Simulation summary

TASK gives P on Si's site with added H near the interface of Si4O5N2 on Si(001) (3.5 Å into the Si from interface 1) (remark: one site in one model; its depth differs with its charge; the same calculation in HSE06 missed its lab check) a transition level above valence band of Si (+2/0) of 0.08 eV.
TASK gives near-interface V_O in a HfO₂/SiO₂/Si(001) heterostructure (within amorphous SiO₂, 1.7 Å from interface 3 (second SiO₂/HfO₂ boundary), 2 Si neighbours at the site) (remark: one site in one model; a metastable level in HSE06; not converged with the cell's size; the same calculation in HSE06 missed its lab check) a transition level above valence band of Si (+2/+1) of 0.76 eV.
r²SCAN gives oxygen vacancy near the Al₂O₃/Si(001) interface (Si(001)/a-Al₂O₃, lower interface (#2), 6.7 Å into the Al₂O₃, bonded to 3 Al) (remark: one site in one model; a lower structure may be missing; the same calculation in HSE06 missed its lab check) a transition level above valence band of Si (+2/+1) of 0.46 eV.